formula & theory & remark & result \\
\hline
P-3m1 BaMg2Bi2(10-11) on I-42d CuBSe2(110) & r2SCAN+rVV10 with HSE06 band edges & - & band offset VBM(BaMg$_2$Bi$_2$) − VBM(CuBSe$_2$) 1.61 eV; band offset CBM(BaMg$_2$Bi$_2$) − CBM(CuBSe$_2$) -0.165 eV \\
trigonal Li$_2$ZrF$_6$(10$\bar{1}$0) on rhombohedral Ga$_2$O$_3$(10$\bar{1}$1) & r2SCAN+rVV10 with HSE06 band edges & - & band offset VBM(Li$_2$ZrF$_6$) − VBM(Ga$_2$O$_3$) -2.37 eV; band offset CBM(Li$_2$ZrF$_6$) − CBM(Ga$_2$O$_3$) 1.98 eV \\
trigonal BaMg$_2$As$_2$(0001) on trigonal La$_2$O$_3$(0001) & r2SCAN+rVV10 with HSE06 band edges & - & band offset VBM(BaMg$_2$As$_2$) − VBM(La$_2$O$_3$) 2.65 eV; band offset CBM(BaMg$_2$As$_2$) − CBM(La$_2$O$_3$) -1.05 eV \\
orthorhombic Mg$_2$SiO$_4$(101) on rhombohedral B$_6$As(01$\bar{1}$2) & r2SCAN+rVV10 with HSE06 band edges & - & band offset VBM(Mg$_2$SiO$_4$) − VBM(B$_6$As) -2.92 eV; band offset CBM(Mg$_2$SiO$_4$) − CBM(B$_6$As) 0.468 eV \\
B3 BeTe(110) on cubic GaN(110) & r2SCAN+rVV10 with HSE06 band edges & - & band offset VBM(BeTe) − VBM(GaN) 1.72 eV; band offset CBM(BeTe) − CBM(GaN) 1.10 eV \\
B1 MgO(100) on orthorhombic InS(010) & r2SCAN+rVV10 with HSE06 band edges & - & band offset VBM(MgO) − VBM(InS) 0.380 eV; band offset CBM(MgO) − CBM(InS) 5.19 eV \\
trigonal MgBr$_2$(0001) on orthorhombic InI(010), coincidence cell 2 & r2SCAN+rVV10 with HSE06 band edges & - & band offset VBM(MgBr$_2$) − VBM(InI) -3.34 eV; band offset CBM(MgBr$_2$) − CBM(InI) 0.704 eV \\
cubic AlAs(110) on trigonal BaMg$_2$Bi$_2$(10$\bar{1}$1) & r2SCAN+rVV10 with HSE06 band edges & - & band offset VBM(AlAs) − VBM(BaMg$_2$Bi$_2$) -1.25 eV \\
tetragonal YPO$_4$(100) on tetragonal PtS(100), coincidence cell 2 & r2SCAN+rVV10 with HSE06 band edges & - & band offset VBM(YPO$_4$) − VBM(PtS) -3.68 eV; band offset CBM(YPO$_4$) − CBM(PtS) 2.62 eV \\
tetragonal PrOI(001) on tetragonal NiF$_2$(100) & r2SCAN+rVV10 with HSE06 band edges & 4f levels left out & band offset VBM(PrOI) − VBM(NiF$_2$) 2.51 eV; band offset CBM(PrOI) − CBM(NiF$_2$) 0.846 eV \\
cubic Si(100) on monoclinic SrNb$_2$O$_6$(010), coincidence cell 2 & r2SCAN+rVV10 with HSE06 band edges & - & band offset VBM(Si) − VBM(SrNb$_2$O$_6$) 3.39 eV; band offset CBM(Si) − CBM(SrNb$_2$O$_6$) -0.00516 eV \\
trigonal ZrS$_2$(0001) on monoclinic V$_2$O$_5$(001) & r2SCAN+rVV10 with HSE06 band edges & - & band offset VBM(ZrS$_2$) − VBM(V$_2$O$_5$) 2.35 eV; band offset CBM(ZrS$_2$) − CBM(V$_2$O$_5$) 1.18 eV \\
hexagonal MoSe$_2$(0001) on tetragonal BaWO$_4$(101), coincidence cell 2 & r2SCAN+rVV10 with HSE06 band edges & - & band offset VBM(MoSe$_2$) − VBM(BaWO$_4$) 1.53 eV; band offset CBM(MoSe$_2$) − CBM(BaWO$_4$) -3.28 eV \\
cubic SrF$_2$(110) on orthorhombic MgB$_7$(010) & r2SCAN+rVV10 with HSE06 band edges & - & band offset VBM(SrF$_2$) − VBM(MgB$_7$) -6.20 eV; band offset CBM(SrF$_2$) − CBM(MgB$_7$) 0.720 eV \\
B1 KF(100) on tetragonal Ba$_3$SiO$_5$(001) & r2SCAN+rVV10 with HSE06 band edges & - & band offset VBM(KF) − VBM(Ba$_3$SiO$_5$) -4.04 eV; band offset CBM(KF) − CBM(Ba$_3$SiO$_5$) -0.579 eV \\
B1 NaI(100) on cubic ScNiBi(100) & r2SCAN+rVV10 with HSE06 band edges & - & band offset VBM(NaI) − VBM(ScNiBi) -3.96 eV; band offset CBM(NaI) − CBM(ScNiBi) 0.306 eV \\